PBEsol run on TiTaAlC (P-6m2, No. 187), neutral interstitial Ne, 32-atom supercell finished: density of electronic states g(E) within roughly 0.4 eV on either side of the Fermi level = 0.329 states/eV per atom
r2SCAN run on chromium diphosphide(100) slab (C2/m, No. 12), 10.6 Å slab finished: nearest-neighbor distance averaged over all atoms = 2.303 Å, separation of the film's two opposite outermost atomic planes = 8.904 Å, minimum atomic pair distance r_min = 2.221 Å
r2SCAN run on In3AlP2As2 (P3m1), neutral As vacancy (next to 4 In), 32-atom cell, from the pure elements (remark: doubtful) finished: E_f = 2.6 eV
r²SCAN+SOC run on Ti3NbPt12 (P4/mmm, No. 123) finished: density of electronic states g(E) within roughly 0.4 eV on either side of the Fermi level = 0.935 states/eV per atom
MACE-MPA-0 (machine-learned potential) run on Ba2SrLu2O5Te (I4/mmm) finished: K_0 = 69 GPa
HSE06 run on Ca2PN3(001) slab (Cmce, No. 64), 16.8 Å slab finished: nearest-neighbor distance averaged over all atoms = 1.884 Å, separation of the film's two opposite outermost atomic planes = 15.70 Å, minimum atomic pair distance r_min = 1.592 Å
LDA run on WMn2Al(110) slab (Fm-3m, No. 225), 6.2 Å slab finished: density of electronic states g(E) within roughly 0.2 eV on either side of the Fermi level = 0.952 states/eV per atom, spin polarisation in the vicinity of the Fermi level = -28.27 %, largest local magnetic moment (spin contribution) = 1.854 μ_B
DD-r²SCANH run on CrAlF6 (R-3), Hg substituting for Al, 1 in 4 finished: computed largest spacing between adjacent energy levels near the Fermi level = 6.348 eV, computed electronic gap between occupied and empty levels = 0.000 eV, cell spin magnetic moment = 11 μ_B, largest local magnetic moment (spin contribution) = 2.613 μ_B
MACE-MPA-0 (machine-learned potential) run on Sr4ZnIn3 (P4/mmm, No. 123) finished: minimum optical phonon frequency ω_min at the Γ point (imaginary modes negative) = 42.48 cm-1
PBEsol run on nickel selenite (Pnma, No. 62) (remark: not the ground state) finished: atomic volume = 11 A^3/atom
PBEsol run on GdInO3 (P63cm), Ba substituting for Gd (site 2 of 2), 1 in 6 finished: cell spin magnetic moment = 34 μ_B, largest local magnetic moment (spin contribution) = 6.849 μ_B
HSE06 run on SrPdIn(10-10) slab (P-62m, No. 189), 19.6 Å slab (remark: doubtful: it includes the strain energy of another functional's geometry) finished: surface formation energy = 0.7 J/m²
HSE06 run on WCoGe(10-10) slab (P-62m, No. 189), 10.4 Å slab (remark: doubtful: it includes the strain energy of another functional's geometry) finished: surface formation energy = 2.6 J/m²
HSE06 run on Nb6RhAu (Pm-3, No. 200), vanadium substituting for Nb, 1-in-24 replacement finished: substitutional energy = 0.2 eV
WC run on HfPd4Zn5 (P4/mmm), (101) surface, 12.1 Å film finished: density of electronic states g(E) within roughly 0.2 eV on either side of the Fermi level = 0.429 states/eV per atom
optB88-vdW run on Co2PtNiCu4 (P3m1, No. 156) finished: net magnetic moment μ = 0.4 Bohr magnetons per atom